r²SCAN gives Sc₂Zn₅In(001) surface (space group #38) (2 Zn termination above Sc) a γ_avg of 1.10 J/m² and an average isotropic surface stress (positive = tensile) of 1.3 N/m.

r²SCAN predicts that a random alloy of Sc0.208Lu1.792O3 (space group Ia-3) has a formation energy from the elements of -3.85 eV atom⁻¹.

r2SCAN+rVV10 with HSE06 band edges gives Cr on Zn's site in CdZnTe2 (space group R3m) (remark: further charges may be stable) an unpaired-spin count for q = +1 of 3, an unpaired-spin count for q = 0 of 4 and an unpaired-spin count for q = -1 of 5.

r2SCAN with HSE06 band edges predicts that Eu at the Zr position (Eu_Zr) in Zr₃TiO₈ (space group #121) (at (0, 0, 0), Wyckoff 2a) has an E_ZPL (hole capture, initial charge -2) of 3.66 eV, a Franck–Condon shift for hole capture at charge -2 of 0.48 eV, a ⟨ħω⟩ (h⁺ capture, initial q = -2) of 70 meV, a lower bound on the HR factor for hole capture at charge -2 of 6.9, a classical barrier ΔEb for non-radiative hole capture in the -2 charge state of 5.22 eV and a PL peak position for radiative hole capture by the -2 charge state of 3.17 eV.

r²SCAN gives MgIrPdSn(111) surface (space group #216) (a half layer of Pd termination above Mg) a work function of 4.00 eV.

r2SCAN+rVV10 gives C₂H₅KN₃O₃PS₂(11̄0) surface (space group #2) (S termination above a half layer of H and HN) a scalar surface stress ½ Tr f (positive if tensile) of 0.1 N/m.

r2SCAN with HSE06 band edges gives interstitial Ta (Taᵢ) in Si₂(CN₂)N₂ (space group #41) (in equilibrium with the host's decomposition products) (remark: further charges may be stable) a defect formation energy at the valence band maximum (q = -1) of 8.50 eV, a defect formation energy at the valence band maximum (q = -2) of 13.95 eV and a defect formation energy at the valence band maximum (q = -3) of 19.33 eV.

r2SCAN with HSE06 band edges gives N at the Se position (N_Se) in Ag₂Al₂Se₃S (space group #5) (4c site at fractional coordinates (0.25, 0.73, 0.72), growth optimized for forming this defect) (remark: further charges may be stable) a defect formation energy at the valence band maximum (q = 0) of 2.84 eV and a defect formation energy at the valence band maximum (q = -1) of 3.38 eV.

r²SCAN predicts that V₃O₅F (space group #31) has a nearest-neighbour V–O distance of 1.76 Å and a nearest-neighbour V–F distance of 2.06 Å.

r2SCAN with HSE06 band edges predicts that Ge vacancy in Sr7GeN6 (space group Pbcn) has a transition level ε(3+/4+) measured from the VBM of 0.52 eV, a transition level ε(3+/4+) measured down from the CBM of 1.63 eV, a transition level ε(+/3+) measured from the VBM of 1.21 eV, a transition level ε(+/3+) measured down from the CBM of 0.94 eV, a transition level ε(4-/-) measured from the VBM of 1.75 eV and a transition level ε(4-/-) measured down from the CBM of 0.40 eV.

HSE predicts that a N–Zr defect pair (N_O–Zr_La) in hexagonal lanthanum(III) oxide (remark: the host may rearrange around N_O–Zr_La(+6); N_O–Zr_La(+6) may not be converged; the host may rearrange around N_O(+5); N_O(+5) may not be converged) has a complex binding energy for N_O (q = +5) + Zr_La (q = +1) -> (N_O-Zr_La) (q = +6) (positive means attraction) of 0.50 eV.

HSE predicts that a Dy-on-Ag antisite defect in Dy3AgGeS7 (space group P63) (remark: further charges may be stable; 4f levels left out) has a transition level ε(0/2+) measured from the VBM of 2.33 eV and a transition level ε(0/2+) measured down from the CBM of 0.59 eV.

r²SCAN gives Sr₂NbN₃(010) surface (space group #15) (2 Sr termination above 2 N) a surface energy γ of 0.78 J/m².

r²SCAN predicts that VMo₂S₄(201̄) surface (space group #12) (S termination above S and Mo) has a scalar surface stress ½ Tr f (positive if tensile) of 1.0 N/m.

r²SCAN gives the neutral vanadium vacancy (Vac_V) in V₂B₃ (space group #63) (4c site (0, 0.07, 0.25), under V-rich conditions) a formation energy E_f of 2.96 eV.

r²SCAN gives BaCu₃O₄(111) surface (space group #65) (O termination above Cu, from the bulk band edges) an ionization energy of 4.19 eV.

r2SCAN+rVV10 with HSE06 band edges predicts that Mg at the In position (Mg_In) in indium sesquitelluride (space group #109) (remark: further charges may be stable) has an unpaired-spin count for q = 0 of 1 and an unpaired-spin count for q = -1 of 0.00.

r2SCAN with HSE06 band edges predicts that a Si antisite on the Cu site (Si_Cu) in wurtzite-stannite Cu₂HgSiS₄ (remark: further charges may be stable) has a transition level ε(+/3+) measured from the VBM of 0.56 eV and a transition level ε(+/3+) measured down from the CBM of 1.08 eV.

r2SCAN with HSE06 band edges gives F at the Se position (F_Se) in Cu₂Ga₂SeS₃ (space group #5) (in the growth environment that most promotes this defect) a defect formation energy at the valence band maximum (q = +1) of 0.59 eV, a defect formation energy at the valence band maximum (q = 0) of 2.15 eV, a defect formation energy at the valence band maximum (q = -1) of 3.25 eV, a defect formation energy at the valence band maximum (q = -2) of 5.84 eV and a defect formation energy at the valence band maximum (q = -3) of 8.09 eV.

r2SCAN with HSE06 band edges gives Zr on Sc's site in zircon-type ScVO4 (space group I41/amd) (remark: further charges may be stable) a transition level ε(0/+) measured from the VBM of 3.58 eV and a transition level ε(0/+) measured down from the CBM of 0.58 eV.

r2SCAN with HSE06 band edges gives Tb substituting for Cu in Cu₃GaAl₂Se₆ (space group C2, monoclinic) (Wyck. 2a, frac. coords. 0 0 0) (remark: further charges may be stable) a photoluminescence linewidth at 300 K for recombination of a valence-band hole with the defect in charge state 0 of 0.39 eV.

r²SCAN gives diffusion of the Si_B-V_B complex in zincblende boron nitride (charge state -2) a 3D migration barrier of 3.83 eV and an energy of the highest-lying transition state in which the impurity atom moves of 1.33 eV.

DD-RSH-CAM gives Nb at the W position (Nb_W) in tricalcium tungstate (space group #148) (Wyck. 3b, frac. coords. 0 0 0.5) a transition level ε(0/+) measured from the VBM of 2.29 eV, a transition level ε(0/+) measured down from the CBM of 4.16 eV, a transition level ε(-/0) measured from the VBM of 2.31 eV and a transition level ε(-/0) measured down from the CBM of 4.14 eV.

r2SCAN with HSE06 band edges predicts that Mg at the Al position (Mg_Al) in GaAlN₂ (space group #122) (remark: further charges may be stable) has an unpaired-spin count for q = 0 of 1 and an unpaired-spin count for q = -1 of 0.00.

r2SCAN+rVV10 predicts that the (110) surface of HgCdSe2 (space group I-42d) (ending in HgCdSe2 over HgCdSe2) has a scalar surface stress ½ Tr f (positive if tensile) of 0.3 N/m.

r2SCAN with HSE06 band edges gives Li at the Mg position (Li_Mg) in Mg₃ZnO₄ (space group #123) (Wyckoff site 2h, x = 0.5, y = 0.5, z = 0.25) (remark: further charges may be stable) a transition level ε(-/0) measured from the VBM of 0.47 eV and a transition level ε(-/0) measured down from the CBM of 4.05 eV.

r2SCAN with HSE06 band edges predicts that C at the O position (C_O) in lutetium orthosilicate (space group #14) (Wyckoff position 4e (0.29, 0.06, 0.3), at the chemical potential limit most favorable to the defect) has a defect formation energy at the valence band maximum (q = +4) of -4.44 eV, a defect formation energy at the valence band maximum (q = +3) of -3.07 eV, a defect formation energy at the valence band maximum (q = +2) of -0.97 eV, a defect formation energy at the valence band maximum (q = +1) of 2.46 eV, a defect formation energy at the valence band maximum (q = -1) of 8.12 eV and a defect formation energy at the valence band maximum (q = -2) of 12.38 eV.

r2SCAN+rVV10 with HSE06 band edges predicts that the Se vacancy (V_Se) in Na₃Tm₂InSe₆ (space group #12) (8j site at (0.24, 0.34, 0.73)) (remark: further charges may be stable; 4f levels left out) has a transition level ε(0/2+) measured from the VBM of 1.27 eV and a transition level ε(0/2+) measured down from the CBM of 0.93 eV.

r²SCAN predicts that DyBi₂O₄Br(001) surface (space group #123) (a half layer of Br termination above Bi) has a surface energy γ of 0.36 J/m².

r2SCAN with HSE06 band edges gives O at the As position (O_As) in Hf₂RhIrAs₂ (space group #6) (Wyckoff 1a (0.88, 0, 0.63), at the chemical potential limit that most favors the defect) (remark: further charges may be stable) a defect formation energy at the valence band maximum (q = 0) of 5.50 eV and a defect formation energy at the valence band maximum (q = -1) of 5.62 eV.

HSE gives a N–vacancy defect pair (N_O–V_O) in tetragonal germanium oxide a metastable transition level ε(2+/3+) measured from the VBM of 0.03 eV, a metastable transition level ε(2+/3+) measured down from the CBM of 3.71 eV, a metastable transition level ε(0/+) measured from the VBM of 3.49 eV, a metastable transition level ε(0/+) measured down from the CBM of 0.25 eV, a metastable transition level ε(-/0) measured from the VBM of 2.80 eV and a metastable transition level ε(-/0) measured down from the CBM of 0.93 eV.

r²SCAN gives a disordered solid solution of Cu₂GeSe₁.₄₆₇S₁.₅₃₃ (space group #44) a volume per atom of 19.8 Å³ per atom.